Compound  System  Theory  Remark  Result
hydroxylated monoclinic HfO2(-111) surface (2.3 terminal OH/nm², 2.3 bridging OH/nm²)  O atom (bonded to N, and to Hf of the surface) of intact adsorbed Co(CO)3(NO), coverage 0.76 per nm²  HSE06 ΔSCF on r2SCAN+rVV10 geometries  its lab check passed, but had no case like this; a bond of the surface opens  O 1s binding energy (referenced to the vacuum level of the adsorbate-free surface, calibrated to one measured line) 537.62 eV; O 1s relative binding energy (substrate line set to zero) 2.43 eV
(001)-oriented anatase TiO2 after surface hydroxylation (4.7 × 10¹⁴ terminal OH groups/cm²)  O atom (in C2H8NOTi; bonded to H and Ti) of the adsorbed product of the step (O)2Ti(NMe2)2* + H2O → (O)2Ti(NMe2)(OH)* + HNMe2 (earlier: Ti(NMe2)4 binds at O-H and loses NMe2 as HNMe2, then the grafted group loses NMe2 as HNMe2 to another O-H), coverage 0.78 per nm²  HSE06 ΔSCF on r2SCAN+rVV10 geometries  its lab check passed, but had no case like this; the real surface's full reconstruction is left out; one NMe2 had taken a further hydrogen beforehand, which the equation doesn't show; the product may have lower forms  O 1s binding energy (referenced to the vacuum level of the adsorbate-free surface, calibrated to one measured line) 537.66 eV; O 1s relative binding energy (substrate line set to zero) 1.90 eV
OH-terminated α-cristobalite SiO2(101) bearing 4.9 single Si–OH groups per square nanometer  O atom (in CHMnO2; bonded to C and Mn) of the adsorbed product of the step O-Mn(EtCp)* + HCOOH → O-Mn(O2CH)* + EtCpH (earlier: Mn(EtCp)2 binds at O-H and loses EtCp as EtCpH), coverage 0.61 per nm²  HSE06 ΔSCF on r2SCAN+rVV10 geometries  its lab check passed, but had no case like this; the product may have lower forms  O 1s binding energy (referenced to the vacuum level of the adsorbate-free surface, calibrated to one measured line) 538.01 eV; O 1s relative binding energy (substrate line set to zero) 0.06 eV
hydroxylated wurtzite ZnO(0001), with 5.6 bridging OH per nm²  surface O atom (bonded to H and 2 Zn; accepting an H bond from O; 0.2 Å above the adsorbate-free surface's top heavy atom) beside intact adsorbed H2O, coverage 0.92 per nm²  PBEsol ΔSCF on r2SCAN+rVV10 geometries  the slab has an unscreened polarization field; the slab's own field lowers the top's lines by roughly 0.2 eV against the substrate's; a bond of the surface opens  O 1s binding energy (referenced to the vacuum level of the adsorbate-free surface, calibrated to one measured line) 534.54 eV; O 1s relative binding energy (substrate line set to zero) 1.02 eV
pristine (-111) facet of m-ZrO2  surface O atom (bonded to 2 Zr, and to C of the adsorbate; level with the adsorbate-free surface's top heavy atom) beside intact adsorbed acetone, coverage 0.75 per nm²  PBEsol ΔSCF on r2SCAN+rVV10 geometries  its lab check passed, but had no case like this; a bond of the surface opens  O 1s binding energy (referenced to the vacuum level of the adsorbate-free surface, calibrated to one measured line) 536.41 eV; O 1s relative binding energy (substrate line set to zero) 1.07 eV
hydroxylated α-Al2O3(0001) termination with 15.3 μ-OH/nm²  O atom (in a molecule with no bond to the surface; bonded to C and Si; one of 4 alike) of intact adsorbed Si(OEt)4, coverage 0.73 per nm²  PBEsol ΔSCF on r2SCAN+rVV10 geometries  its lab check passed, but had no case like this  O 1s binding energy (referenced to the vacuum level of the adsorbate-free surface, calibrated to one measured line) 537.09 eV; O 1s relative binding energy (substrate line set to zero) 2.75 eV
bare β-Ga2O3 (010) surface  surface O atom (bonded to 3 Ga; level with the adsorbate-free surface's top heavy atom) beside reacted HCl (split into Cl (on Ga) and H (on O)), coverage 0.73 per nm²  HSE06 ΔSCF on r2SCAN+rVV10 geometries  its lab check passed, but had no case like this; the surface is metastable, as it has a lower form; other products may be lower  O 1s binding energy (referenced to the vacuum level of the adsorbate-free surface, calibrated to one measured line) 536.52 eV; O 1s relative binding energy (substrate line set to zero) 0.23 eV
hydroxylated cubic bixbyite In2O3(111) (3.4 bridging OH/nm²)  surface O atom (bonded to 2 In, and to Hf of the adsorbate; 0.4 Å below the adsorbate-free surface's top heavy atom) beside reacted Hf(NMe2)4 (turned into C8H25HfN4 (with H from the slab, on In and O)), coverage 0.56 per nm²  r2SCAN ΔSCF on r2SCAN+rVV10 geometries  its lab check passed, but had no case like this; other products may be lower  O 1s binding energy (referenced to the vacuum level of the adsorbate-free surface, calibrated to one measured line) 533.81 eV; O 1s relative binding energy (substrate line set to zero) -0.06 eV; initial-state O 1s chemical shift referenced to the substrate signal 0.13 eV; O 1s XPS shift due to final-state effects, measured from the substrate's own peak -0.19 eV